DFT results

Crystal, Space group, System, Theory, Remark, ΔH_f [eV per atom]
LaY2RhPd2Al3, Amm2, -, DFT-PBEsol, -, -0.85
Ni3CuPt6Ru6, Fmm2, -, r2SCAN+rVV10, -, 0.10
SnGaPu, P6/mmm, -, AM05, -, -0.34
Rb2KAu3Sb2, R-3m, -, DFT-r2SCAN, -, -0.54
Sn6ScCa, P4/mmm, -, DFT-r2SCAN, -, -0.30
Au6TiY, P1, P1 order with 67% unlike pairs, DFT-HSE06, doubtful: it includes the strain energy of another functional's geometry, -0.50
MoHfSi3C5, P3m1, -, RPA@r2SCAN, -, 0.00
SnSr2Sb2, Immm, -, DFT-r2SCAN, -, -0.87
Ga5PAs3Sb, Imm2, -, r2SCAN+rVV10, -, -0.38
Ga2Al2P3Sb, R3m, -, DFT-r2SCAN, -, -0.45
MoHf4, R-3m, -, RPA@r2SCAN, -, 0.05
C10H6F6N2O2, P-1, -, rVV10, -, -0.75
MoWN2, P-6m2, -, r2SCAN+D3(BJ), -, -0.36
AgCaAs2, P4/nmm, -, DFT-r2SCAN, doubtful: it relaxed to a cell whose proportions differ from the given one's by over 8%, -0.55
Li4SiGeS6, P1, -, PET-OMat-S (machine-learned potential), -, -0.99
ScCa2O3F, P4/nmm, -, DFT-PBEsol, -, -3.35
Hg2GeSe4, I-42m, -, rVV10, doubtful: it includes the strain energy of another functional's geometry, -0.14
CrFe2Si3, Cmmm, -, DFT-HSE06, doubtful: it includes the strain energy of another functional's geometry, 0.05
Ni4Co3W, I4/mmm, -, MACE-MPA-0 (machine-learned potential), -, -0.01
Mn4GaAl3, Pmmm, spins ferromagnetic, DFT-PBEsol, -, -0.23
Cu7Hg, Fm-3m, -, DFT-HSE06, doubtful: it includes the strain energy of another functional's geometry, 0.07
Al2CuNiIr2, P4mm, -, DFT-PBEsol, -, -0.52
Cd3ZnS3Te, P3m1, -, DFT-HSE06, -, -0.68
C10H10Br6IN2P, C2/m, -, HSE06+D3(BJ), doubtful: it includes the strain energy of another functional's geometry, -0.15
NbV7C8, P3m1, -, DFT-PBEsol, -, 0.01
Ta5Nb3, P4/mmm, -, DFT-PBEsol, -, 0.00
Al2Cu3Sr, P6/mmm, -, DFT-PBEsol, -, -0.21
ZnAl4As4Se, R3m, -, optB86b-vdW, -, -0.53
Cr2SrO5, P21/m, -, DFT-r2SCAN, -, -2.44
AlRu5Ta4, P4/mmm, -, BEEF-vdW, -, -0.45
Al2CrNb3C2, P3m1, -, DFT-HSE06, -, -0.38
TiRuPt2Si5, P3m1, -, DFT (LDA), doubtful: it includes the strain energy of another functional's geometry, -0.57